Calculated properties

ωB97M-V//ωB97X-D3(BJ) run on the gas-phase dissociation ZrCl3(OiPr)⁺ → ZrCl3⁺ + OiPr (remark: not checked against measurements) finished: dissociation energy at 0 K = 2.86 eV
ωB97M-V//ωB97X-D3(BJ) run on gas-phase dissociation Si(vinyl)Cl⁻ → SiCl + C2H3⁻ (remark: not checked against measurements) finished: dissociation energy at 0 K = 3.97 eV
ωB97M-V//ωB97X-D3(BJ) run on the gas-phase dissociation Ga(tBu)2⁺ → Ga(tBu) + tBu⁺ (remark: not checked against measurements) finished: dissociation energy at 0 K = 2.01 eV
ωB97M-V//ωB97X-D3(BJ) run on gas-phase dissociation Rh(chd)⁻ → Rh⁻ + chd, chd: 1,3-cyclohexadiene (remark: not checked against measurements; an atom's spin-orbit lowering may be too small) finished: dissociation energy at 0 K = 1.28 eV
ωB97M-V//ωB97X-D3(BJ) run on gas-phase elimination of an atomic iodine anion from CHClI⁻ to leave CHCl (remark: not checked against measurements; a ground state's spin is unsure) finished: dissociation energy at 0 K = 0.98 eV
ωB97M-V//ωB97X-D3(BJ) run on gas-phase dissociation iPr-fmd⁻ → (CH3)2CHNCH⁻ + NiPr, parent molecule: the neutral radical of the N,N'-diisopropylformamidinato ligand (remark: not checked against measurements) finished: dissociation energy at 0 K = 4.96 eV
ωB97M-V//ωB97X-D3(BJ) run on dissociation of gaseous Fe(CO)3(N2)⁻ into Fe(CO)2(N2)⁻ and CO (remark: not checked against measurements; the double hybrid and the other functionals disagree; spin-contaminated) finished: dissociation energy at 0 K = 1.75 eV
ωB97M-V//ωB97X-D3(BJ) run on the gas-phase dissociation MgCl(OH)⁻ → MgCl + OH⁻ (remark: not checked against measurements) finished: dissociation energy at 0 K = 3.52 eV
ωB97M-V//ωB97X-D3(BJ) run on anion dissociation (SiF3Br⁻ → SiF3⁻ + Br, gas phase) (remark: not checked against measurements) finished: dissociation energy at 0 K = 2.08 eV
ωB97M-V//ωB97X-D3(BJ) run on dissociation of gas-phase HfCl2⁺ into HfCl⁺ and Cl (remark: not checked against measurements; spin-contaminated) finished: dissociation energy at 0 K = 4.58 eV
ωB97M-V//ωB97X-D3(BJ) run on gas-phase dissociation In(C5Me5)Me2⁻ (rearranged) → In(C5Me5)Me⁻ (rearranged) + CH3 (remark: not checked against measurements; a structure keeps a stray imaginary mode) finished: dissociation energy at 0 K = 1.32 eV
ωB97M-V//ωB97X-D3(BJ) run on gas-phase dissociation SnCl2(py)⁺ → SnCl(py)⁺ + Cl, py: pyridine (remark: not checked against measurements) finished: dissociation energy at 0 K = 1.66 eV